First-principles data

According to r2SCAN, Li2GeTeO6 in R3 has a shear modulus μ of 39.4 GPa, an E of 103 GPa, a Poisson's ratio of 0.31, a mass per unit volume of 4.96 g/cm3, a bulk modulus of elasticity of 78.0 GPa and a Ranganathan–Ostoja-Starzewski anisotropy index of 8.9.
Experimentally, Te2Br (Pnma) has a density of 5.8 g/cm³ (orthorhombic). At the r²SCAN+rVV10 level, ditellurium bromide in Pnma shows a shear modulus μ of 11.9 GPa, an E of 30.3 GPa, a Poisson's ratio of 0.27, a mass per unit volume of 5.56 g/cm3, a bulk modulus of elasticity of 19.9 GPa and a Ranganathan–Ostoja-Starzewski anisotropy index of 1.8.
According to r2SCAN, Sr3Ag2Sn in Cmmm has a shear modulus μ of 19.4 GPa, an E of 48.6 GPa, a Poisson's ratio of 0.25, a mass per unit volume of 5.36 g/cm3, a bulk modulus of elasticity of 32.7 GPa and a Ranganathan–Ostoja-Starzewski anisotropy index of 0.14.
According to r2SCAN, NbVPt2 in P4/mmm has a shear modulus μ of 136 GPa, an E of 347 GPa, a Poisson's ratio of 0.27, a mass per unit volume of 14.7 g/cm3, a bulk modulus of elasticity of 256 GPa and a Ranganathan–Ostoja-Starzewski anisotropy index of 0.83.
According to r2SCAN, Ir3Zn7 in C2/m has a shear modulus μ of 65.2 GPa, an E of 174 GPa, a Poisson's ratio of 0.33, a mass per unit volume of 12.6 g/cm3, a bulk modulus of elasticity of 175 GPa and a Ranganathan–Ostoja-Starzewski anisotropy index of 1.1.
At the r2SCAN level, LaIn4 in Imma shows a shear modulus μ of 24.8 GPa, an E of 64.6 GPa, a Poisson's ratio of 0.30, a mass per unit volume of 7.43 g/cm3, a bulk modulus of elasticity of 53.7 GPa and a Ranganathan–Ostoja-Starzewski anisotropy index of 0.27.
According to r²SCAN+rVV10, C6H4N10S2Zn in C2/c has a shear modulus μ of 5.7 GPa, an E of 15.2 GPa, a Poisson's ratio of 0.34, a mass per unit volume of 1.99 g/cm3, a bulk modulus of elasticity of 11.7 GPa and a Ranganathan–Ostoja-Starzewski anisotropy index of 7.8.
According to r2SCAN, Y2CuAu in Fm-3m has a shear modulus μ of 35.4 GPa, an E of 93.4 GPa, a Poisson's ratio of 0.32, a mass per unit volume of 8.27 g/cm3, a bulk modulus of elasticity of 86.0 GPa and a Ranganathan–Ostoja-Starzewski anisotropy index of 0.01.
According to r2SCAN, ZnIn4Ga in I422 has a shear modulus μ of 6.4 GPa, an E of 18.5 GPa, a Poisson's ratio of 0.44, a mass per unit volume of 7.15 g/cm3, a bulk modulus of elasticity of 47.5 GPa and a Ranganathan–Ostoja-Starzewski anisotropy index of 1.6.
At the r2SCAN level, Ba3Fe3N5 in P-1 shows a shear modulus μ of 33.9 GPa, an E of 88.4 GPa, a Poisson's ratio of 0.31, a mass per unit volume of 5.80 g/cm3, a bulk modulus of elasticity of 73.4 GPa and a Ranganathan–Ostoja-Starzewski anisotropy index of 0.62.
At the r2SCAN level, Y6Sn2ON in Fm-3m shows a shear modulus μ of 48.8 GPa, an E of 125 GPa, a Poisson's ratio of 0.28, a mass per unit volume of 6.11 g/cm3, a bulk modulus of elasticity of 92.5 GPa and a Ranganathan–Ostoja-Starzewski anisotropy index of 0.00.
At the r2SCAN level, RbBiO2 in C2/c shows a shear modulus μ of 15.6 GPa, an E of 39.4 GPa, a Poisson's ratio of 0.26, a mass per unit volume of 6.34 g/cm3, a bulk modulus of elasticity of 22.6 GPa and a Ranganathan–Ostoja-Starzewski anisotropy index of 2.4.
According to r2SCAN, Y5Cu4Zn in P4/mmm has a shear modulus μ of 36.6 GPa, an E of 94.0 GPa, a Poisson's ratio of 0.28, a mass per unit volume of 6.01 g/cm3, a bulk modulus of elasticity of 72.9 GPa and a Ranganathan–Ostoja-Starzewski anisotropy index of 0.03.
Measurements on Er3Al5O12 (Ia-3d) find a density of 6.43 g/cm³ (garnet). According to r2SCAN, erbium aluminum garnet (ErAG) has a shear modulus μ of 117 GPa, an E of 293 GPa, a Poisson's ratio of 0.25, a mass per unit volume of 6.48 g/cm3, a bulk modulus of elasticity of 194 GPa and a Ranganathan–Ostoja-Starzewski anisotropy index of 0.00.
In experiments on Ca4YO(BO3)3 (Cm), the density is 3.269 g/cm³. According to r2SCAN, Ca4YO(BO3)3 in Cm has a shear modulus μ of 45.1 GPa, an E of 119 GPa, a Poisson's ratio of 0.32, a mass per unit volume of 3.29 g/cm3, a bulk modulus of elasticity of 109 GPa and a Ranganathan–Ostoja-Starzewski anisotropy index of 0.38.
At the r²SCAN+U level, SnW3(PO4)6 in P1 shows a shear modulus μ of 39.6 GPa, an E of 96.3 GPa, a Poisson's ratio of 0.22, a mass per unit volume of 4.35 g/cm3, a bulk modulus of elasticity of 55.3 GPa and a Ranganathan–Ostoja-Starzewski anisotropy index of 2.0.
According to r2SCAN, ZrNiAl in P-62m has a shear modulus μ of 77.8 GPa, an E of 199 GPa, a Poisson's ratio of 0.28, a mass per unit volume of 6.18 g/cm3, a bulk modulus of elasticity of 148 GPa and a Ranganathan–Ostoja-Starzewski anisotropy index of 0.82.
According to r2SCAN, Ca3MgO4 in P4/mmm has a shear modulus μ of 86.7 GPa, an E of 210 GPa, a Poisson's ratio of 0.21, a mass per unit volume of 3.37 g/cm3, a bulk modulus of elasticity of 122 GPa and a Ranganathan–Ostoja-Starzewski anisotropy index of 0.00.
According to r2SCAN, Tb3Ni6Al2 in Im-3m has a shear modulus μ of 54.0 GPa, an E of 139 GPa, a Poisson's ratio of 0.29, a mass per unit volume of 8.38 g/cm3, a bulk modulus of elasticity of 108 GPa and a Ranganathan–Ostoja-Starzewski anisotropy index of 0.39.
At the r2SCAN level, ZrAu4Zn3 in R-3m shows a shear modulus μ of 29.7 GPa, an E of 82.8 GPa, a Poisson's ratio of 0.39, a mass per unit volume of 13.2 g/cm3, a bulk modulus of elasticity of 126 GPa and a Ranganathan–Ostoja-Starzewski anisotropy index of 1.9.
At the r2SCAN level, CrNi2Pt in I-4m2 shows a shear modulus μ of 105 GPa, an E of 267 GPa, a Poisson's ratio of 0.28, a mass per unit volume of 12.3 g/cm3, a bulk modulus of elasticity of 199 GPa and a Ranganathan–Ostoja-Starzewski anisotropy index of 0.71.
At the r²SCAN+U level, CaFeSn2O6 in P42/nmc shows a shear modulus μ of 90.0 GPa, an E of 232 GPa, a Poisson's ratio of 0.29, a mass per unit volume of 6.03 g/cm3, a bulk modulus of elasticity of 184 GPa and a Ranganathan–Ostoja-Starzewski anisotropy index of 0.03.
According to r2SCAN, LaRh2Ge in Cmcm has a shear modulus μ of 41.5 GPa, an E of 113 GPa, a Poisson's ratio of 0.36, a mass per unit volume of 8.85 g/cm3, a bulk modulus of elasticity of 133 GPa and a Ranganathan–Ostoja-Starzewski anisotropy index of 0.38.
According to r2SCAN, YZrZn3 in Cmcm has a shear modulus μ of 48.5 GPa, an E of 123 GPa, a Poisson's ratio of 0.27, a mass per unit volume of 6.43 g/cm3, a bulk modulus of elasticity of 87.5 GPa and a Ranganathan–Ostoja-Starzewski anisotropy index of 0.43.
At the r2SCAN level, V2AuAl in P4/mmm shows a shear modulus μ of 48.1 GPa, an E of 130 GPa, a Poisson's ratio of 0.35, a mass per unit volume of 9.04 g/cm3, a bulk modulus of elasticity of 144 GPa and a Ranganathan–Ostoja-Starzewski anisotropy index of 28.
In experiments on Sc3In (P63/mmc), the density is 4.38 g/cm³ (hexagonal). At the r2SCAN level, hexagonal Sc3In shows a shear modulus μ of 42.7 GPa, an E of 106 GPa, a Poisson's ratio of 0.24, a mass per unit volume of 4.48 g/cm3, a bulk modulus of elasticity of 67.5 GPa and a Ranganathan–Ostoja-Starzewski anisotropy index of 0.08.
According to r2SCAN, Ca3RhIn3Ge2 in P-62m has a shear modulus μ of 39.1 GPa, an E of 97.7 GPa, a Poisson's ratio of 0.25, a mass per unit volume of 5.78 g/cm3, a bulk modulus of elasticity of 65.1 GPa and a Ranganathan–Ostoja-Starzewski anisotropy index of 0.27.
According to r2SCAN, Ta3MnFe8 in R3m has a shear modulus μ of 112 GPa, an E of 281 GPa, a Poisson's ratio of 0.25, a mass per unit volume of 10.9 g/cm3, a bulk modulus of elasticity of 188 GPa and a Ranganathan–Ostoja-Starzewski anisotropy index of 0.09.
According to r2SCAN, SrCa3Ru4O12 in Pm has a shear modulus μ of 81.5 GPa, an E of 214 GPa, a Poisson's ratio of 0.31, a mass per unit volume of 5.78 g/cm3, a bulk modulus of elasticity of 193 GPa and a Ranganathan–Ostoja-Starzewski anisotropy index of 0.39.
At the r2SCAN level, Zn3Sn in P-1 shows a shear modulus μ of 29.1 GPa, an E of 74.9 GPa, a Poisson's ratio of 0.28, a mass per unit volume of 6.78 g/cm3, a bulk modulus of elasticity of 55.3 GPa and a Ranganathan–Ostoja-Starzewski anisotropy index of 0.52.
According to r2SCAN, PtCuAu2 in P4mm has a shear modulus μ of 36.9 GPa, an E of 104 GPa, a Poisson's ratio of 0.40, a mass per unit volume of 17.6 g/cm3, a bulk modulus of elasticity of 179 GPa and a Ranganathan–Ostoja-Starzewski anisotropy index of 1.2.
At the r²SCAN+rVV10 level, Bi2InTe4 in R-3m shows a shear modulus μ of 12.9 GPa, an E of 34.3 GPa, a Poisson's ratio of 0.33, a mass per unit volume of 7.36 g/cm3, a bulk modulus of elasticity of 32.9 GPa and a Ranganathan–Ostoja-Starzewski anisotropy index of 0.14.